tetragonal Mo₄WTa₃N₄ in P4mm, -0.75% isotropic strain within the (001) plane by PET-MAD-S 1.6 (machine-learned potential) → strain energy per atom 2.488 meV/atom, average of the two in-plane principal stresses (tension taken as positive) -4.412 GPa
monoclinic ordered W₀.₅Mo₀.₅O₃ in P2₁/m, +3% isotropic strain within the (001) plane by LDA → strain energy per atom 21.43 meV/atom, average of the two in-plane principal stresses (tension taken as positive) 8.352 GPa
wurtzite GaAs in P6₃mc, under uniaxial strain of +1.5% in the [0001] direction, other dimensions fixed by r2SCAN → strain energy per atom 2.546 meV/atom, uniaxial normal stress (compression negative) 2.371 GPa
orthorhombic Pb₂MgS₂Se in Immm, -3.6% isotropic strain within the (001) plane by revPBE → strain energy per atom 21.30 meV/atom, average of the two in-plane principal stresses (tension taken as positive) -3.844 GPa
rhombohedral Tl₃SbTe₃ in R3m, [0001]–[112̄0] shear strain: +2.25% by PBEsol → strain energy per atom 0.494 meV/atom, shear stress 0.219 GPa
W3MoSe8 in P-6m2, -3% biaxial strain in the (0001) plane, other dimensions held by PBE+D3(BJ) → strain energy per atom 28.52 meV/atom, average of the two in-plane principal stresses (tension taken as positive) -8.079 GPa
monoclinic NbO₂ in C2/m, +2.25% isotropic strain within the (001) plane by PBE → strain energy per atom 15.00 meV/atom, average of the two in-plane principal stresses (tension taken as positive) 7.945 GPa
rutile TiO2 in P42/mnm, +1.5% shear strain between [100] and [001] by Buckingham (force field) → strain energy per atom 0.873 meV/atom, shear stress 1.841 GPa
monoclinic ordered AlAs₀.₈₇₅Sb₀.₁₂₅ in Pm, -2.4% [010] uniaxial strain by GFN1-xTB (tight binding) → strain energy per atom 3.114 meV/atom, uniaxial normal stress (compression negative) -1.985 GPa
orthorhombic Ta₂O₅ in Pmmn, -0.5% isotropic strain within the (100) plane by PET-OMat-S (machine-learned potential) → strain energy per atom 0.997 meV/atom, average of the two in-plane principal stresses (tension taken as positive) -2.335 GPa
rhombohedral CoO in R3m, -3% isotropic strain within the (0001) plane by MACE-MPA-0 (machine-learned potential) (remark: doubtful) → strain energy per atom 17.66 meV/atom, average of the two in-plane principal stresses (tension taken as positive) -7.551 GPa
elpasolite YLiCs₂Cl₆ in Fm3̄m, -0.8% [001] uniaxial strain by PET-OMat-S (machine-learned potential) → strain energy per atom 0.072 meV/atom, uniaxial normal stress (compression negative) -0.104 GPa
cubic SnTiSr₂O₆ in Fm3̄m, (001)-plane biaxial strain: +2%, cell clamped out of plane by PBEsol → strain energy per atom 11.67 meV/atom, average of the two in-plane principal stresses (tension taken as positive) 7.408 GPa
tetragonal ordered CdSe₀.₅Te₀.₅ in P4̄m2, -0.8% isotropic strain within the (001) plane by PET-OMAD-S+D3(BJ) (machine-learned potential) → strain energy per atom 0.517 meV/atom, average of the two in-plane principal stresses (tension taken as positive) -0.345 GPa
rhombohedral Al₄C₃ in R3̄m, under uniaxial strain of +2% in the [0001] direction, other dimensions fixed by PBEsol → strain energy per atom 5.137 meV/atom, uniaxial normal stress (compression negative) 6.988 GPa
trigonal ordered W₀.₅Mo₀.₅SSe in P3m1, -3% isotropic strain within the (0001) plane by LDA → strain energy per atom 30.09 meV/atom, average of the two in-plane principal stresses (tension taken as positive) -9.360 GPa
tetragonal ordered Ba₀.₅Sr₀.₅ZrO₃ in P4/mmm, -1.5% isotropic strain within the (001) plane by rigid-ion Morse (force field) → strain energy per atom 9.476 meV/atom, average of the two in-plane principal stresses (tension taken as positive) -7.229 GPa
monoclinic Mn₂OS in P2₁/m, (100)-plane biaxial strain: -2.4%, cell clamped out of plane by SevenNet-l3i5 (machine-learned potential) (remark: doubtful: it relaxed to a cell whose proportions differ from the given one's by over 8%) → strain energy per atom 11.47 meV/atom, average of the two in-plane principal stresses (tension taken as positive) -4.796 GPa
trigonal InAg₂Au in P3m1, +1.2% isotropic strain within the (112̄0) plane by PET-OMat-S (machine-learned potential) → strain energy per atom 0.850 meV/atom, average of the two in-plane principal stresses (tension taken as positive) 0.645 GPa
Zr3TiO8 in I-42m, +2% biaxial strain in the (110) plane, other dimensions held by SevenNet-l3i5 (machine-learned potential) → strain energy per atom 9.169 meV/atom, average of the two in-plane principal stresses (tension taken as positive) 6.083 GPa
perovskite-type Mn₄C, -1% isotropic strain within the (111) plane by SevenNet-l3i5 (machine-learned potential) → strain energy per atom 0.938 meV/atom, average of the two in-plane principal stresses (tension taken as positive) -1.438 GPa
tetragonal Ta₂ZnO₆ in P4₂/mnm, under uniaxial strain of -2.4% in the [110] direction, other dimensions fixed by PBE → strain energy per atom 8.458 meV/atom, uniaxial normal stress (compression negative) -9.367 GPa
orthorhombic AlY₂Si₂ in Immm, +4.5% [010] uniaxial strain by PET-OMAD-S (machine-learned potential) → strain energy per atom 13.79 meV/atom, uniaxial normal stress (compression negative) 4.767 GPa
orthorhombic GaIn₂As₂Sb in Imm2, +1.5% isotropic strain within the (001) plane by PBE → strain energy per atom 2.784 meV/atom, average of the two in-plane principal stresses (tension taken as positive) 1.004 GPa